rev-vdW-DF2 gives the band of the symmetric Si-C stretch of CH3 bonded to Si (mixed with the symmetric Si-O stretch of O bonded to two Si; one mode per cell) at the reacting site before the step O-SiMe3* + HfCl4 → O-HfCl3* + SiMe3Cl (earlier: SiMe3(NMe2) binds at O-H and loses NMe2 as HNMe2) on OH-terminated α-cristobalite SiO₂(101) with 4.9 single Si-OH groups per nm² (1.6 nm² cell) (remark: not checked against measurements; less sure, as it couples to atoms that were held) an absolute IR intensity A per cell (E-field perpendicular to the surface) of 4.5 km/mol.